DFT results

When ordered In0.5GaAl0.5O3 in R3 (ordering with R3 symmetry, 100% of pairs unlike) is calculated with r2SCAN (remark: doubtful: it includes the strain energy of another functional's geometry), the energy per atom referenced to the R3-ordered phase with 54% unlike pairs is 4.763 meV/atom.